Relaxed structures from a DFT study of Be on Al's site next to a vacancy of As in AlAs (F-43m)

They can include metastable forms, forms that only their symmetry keeps from distorting, and reference structures, such as a clean host or a free molecule. Many lattices were held, and may come from another functional. Learned potentials proposed many of the starting structures, and made any amorphous part.

A supercell with the defect (107 Al, 107 As and 1 Be atoms, charge +2), relaxed in r2SCAN:
215
Lattice="0 0 17.0359 0 17.0361 0 -17.0361 0 0" pbc="T T T"
Al -11.349 0 0
Al -8.528 2.844 0
Al -2.829 2.898 0.012
Al -11.353 5.686 -0.001
Al -5.682 5.689 -0.001
Al -14.19 8.522 0.003
Al -2.839 8.509 0
Al -11.362 11.351 0.003
Al -5.739 17.025 0.011
Al -17.005 11.345 0.076
Al -14.183 14.167 0.075
As -9.939 1.422 1.419
As -4.287 1.443 1.38
As -12.765 4.268 1.434
As -7.114 4.276 1.41
As -1.418 4.295 1.422
As -15.609 7.102 1.421
As -9.942 7.104 1.423
As -4.262 7.101 1.421
As -12.782 9.942 1.424
As -7.11 9.925 1.432
As -1.415 9.913 1.425
As -9.939 12.768 1.422
As -12.75 15.611 1.425
As -7.133 15.615 1.421
As -15.581 1.435 1.472
As -4.272 12.744 1.473
As -15.68 12.842 1.496
Al -11.361 2.829 2.847
Al -0.01 2.888 2.83
Al -14.193 5.686 2.844
Al -8.529 5.688 2.849
Al -11.362 8.522 2.845
Al -5.669 8.523 2.848
Al -14.205 11.365 2.834
Al -8.524 11.354 2.846
Al -5.727 14.207 2.829
Al -8.539 0.007 2.853
Al -5.719 2.878 2.852
Al -2.847 5.701 2.854
Al -17.021 8.51 2.854
Al -2.765 11.344 2.87
Al -11.349 14.181 2.855
Al -14.183 16.961 2.87
Al -3.174 0.336 3.188
Be -16.695 13.856 3.18
As -1.346 12.842 4.193
As -15.68 15.54 4.195
As -12.791 1.403 4.256
As -7.099 1.418 4.262
As -1.367 1.435 4.297
As -15.609 4.258 4.262
As -9.944 4.256 4.26
As -4.257 4.259 4.261
As -12.776 7.097 4.263
As -7.094 7.102 4.26
As -1.417 7.1 4.268
As -15.613 9.941 4.263
As -9.938 9.937 4.264
As -4.243 9.953 4.257
As -12.782 12.772 4.264
As -7.095 12.773 4.263
As -9.939 15.614 4.267
As -4.272 15.563 4.292
Al -5.708 0.002 5.715
Al -14.194 2.828 5.682
Al -8.524 2.844 5.686
Al -2.842 2.871 5.717
Al -17.029 5.685 5.682
Al -11.357 5.679 5.683
Al -5.683 5.684 5.686
Al -14.193 8.52 5.682
Al -8.517 8.518 5.683
Al -2.837 8.522 5.685
Al -11.36 11.354 5.682
Al -5.67 11.353 5.683
Al -0.007 11.366 5.67
Al -14.205 14.202 5.671
Al -8.524 14.19 5.682
Al -2.765 14.166 5.692
Al -17.005 16.96 5.691
Al -11.362 17.033 5.685
As -15.62 1.402 7.085
As -9.939 1.417 7.098
As -4.257 1.418 7.101
As -12.779 4.255 7.093
As -7.099 4.26 7.098
As -1.405 4.272 7.113
As -15.612 7.1 7.1
As -9.936 7.097 7.1
As -4.258 7.1 7.098
As -12.774 9.936 7.1
As -7.095 9.938 7.098
As -1.415 9.942 7.094
As -15.613 12.773 7.095
As -9.938 12.772 7.099
As -4.243 12.779 7.083
As -12.782 15.612 7.094
As -7.11 15.604 7.111
As -1.415 15.611 7.123
Al -8.526 0.002 8.523
Al -2.839 0 8.527
Al -17.027 2.831 8.514
Al -11.357 2.841 8.517
Al -5.683 2.845 8.521
Al -14.192 5.678 8.517
Al -8.519 5.68 8.52
Al -2.842 5.686 8.524
Al -17.03 8.523 8.513
Al -11.356 8.516 8.52
Al -5.68 8.517 8.519
Al -14.193 11.354 8.516
Al -8.517 11.353 8.518
Al -2.837 11.351 8.513
Al -17.021 14.182 8.526
Al -11.362 14.191 8.514
Al -5.669 14.188 8.513
Al -14.19 17.033 8.514
As -12.777 1.419 9.936
As -7.101 1.421 9.935
As -1.417 1.422 9.934
As -15.615 4.255 9.935
As -9.938 4.259 9.938
As -4.26 4.26 9.938
As -12.777 7.098 9.938
As -7.099 7.099 9.936
As -1.415 7.103 9.933
As -15.612 9.936 9.936
As -9.936 9.936 9.939
As -4.258 9.938 9.936
As -12.776 12.773 9.939
As -7.094 12.775 9.934
As -1.417 12.768 9.936
As -15.609 15.615 9.934
As -9.942 15.613 9.932
As -4.262 15.615 9.935
Al -17.022 0.007 11.336
Al -5.681 0.001 11.347
Al -2.838 2.842 11.347
Al -17.027 5.688 11.348
Al -2.842 8.512 11.35
Al -14.193 14.192 11.35
Al -8.529 14.187 11.348
Al -2.847 14.182 11.335
Al -11.353 0.001 11.35
Al -14.189 2.843 11.352
Al -8.519 2.843 11.356
Al -11.355 5.68 11.355
Al -5.682 5.681 11.355
Al -14.192 8.519 11.358
Al -8.519 8.516 11.356
Al -5.683 11.349 11.352
Al -17.028 11.354 11.351
Al -11.357 11.353 11.357
As -1.418 15.614 12.741
As -15.614 1.418 12.777
As -9.94 1.421 12.774
As -4.262 1.426 12.773
As -12.777 4.26 12.776
As -7.097 4.259 12.777
As -1.43 4.273 12.763
As -15.615 7.101 12.781
As -9.938 7.098 12.777
As -4.26 7.098 12.776
As -12.779 9.942 12.781
As -7.099 9.937 12.776
As -1.405 9.923 12.764
As -15.609 12.774 12.778
As -9.944 12.776 12.78
As -4.257 12.775 12.777
As -12.765 15.602 12.768
As -7.114 15.626 12.76
Al -0.009 14.206 14.148
Al -2.829 17.024 14.138
Al -14.16 0.003 14.166
Al -8.528 0 14.192
Al -11.355 2.844 14.192
Al -5.682 2.842 14.194
Al -17.024 2.877 14.158
Al -14.189 5.684 14.193
Al -8.519 5.68 14.193
Al -2.838 5.689 14.193
Al -17.027 8.522 14.205
Al -11.358 8.518 14.194
Al -5.683 8.515 14.191
Al -8.524 11.35 14.192
Al -2.842 11.319 14.165
Al -14.194 11.354 14.207
Al -11.361 14.189 14.207
Al -5.719 14.184 14.158
As -12.774 1.418 15.618
As -7.105 1.423 15.613
As -1.461 1.445 15.591
As -15.614 4.259 15.618
As -9.94 4.261 15.615
As -4.262 4.263 15.61
As -12.777 7.1 15.617
As -7.101 7.101 15.614
As -1.417 7.102 15.614
As -9.94 9.937 15.618
As -4.257 9.935 15.617
As -15.62 9.95 15.634
As -1.367 12.739 15.601
As -12.791 12.78 15.633
As -7.099 12.774 15.618
As -15.581 15.564 15.601
As -9.939 15.617 15.614
As -4.287 15.656 15.593
Al -16.688 0.335 16.701
Al -3.174 13.848 16.7
Al -14.16 2.87 17.033
Al -17.022 5.699 17.029
Al -8.526 8.513 17.034
Al -5.708 11.321 17.034
Al -8.539 14.183 17.029
